Crystal; Space group; Case; Method; Remark; Result
Sr₆Cu(CN₂)₂N₃; P2₁/c, no. 14; -; r2SCAN+SOC; "The undoped crystal's own electrons and holes change the coefficient by 10 μV/K or more up to 10¹⁸ per cm³ at 900 K, and the second set's often at heavier doping and lower temperature too. Those values hang on the gap, and on giving electrons and holes the same relaxation time. r2SCAN usually makes a gap too narrow. HSE06 gives these bands a gap of 2.31 eV; The holes are so heavy that they may hop rather than move in bands, which the calculation assumes"; intrinsic Seebeck coefficient at 900 K -790 μV/K
HfZrO4; I41md; holes; r2SCAN+SOC; -; "thermopower at 600 K for a doping level of 1e+18 cm⁻³ 671 μV/K; thermopower at 600 K for a doping level of 1e+19 cm⁻³ 473 μV/K; thermopower at 600 K for a doping level of 1e+20 cm⁻³ 278 μV/K; thermopower at 600 K for a doping level of 1e+21 cm⁻³ 111 μV/K"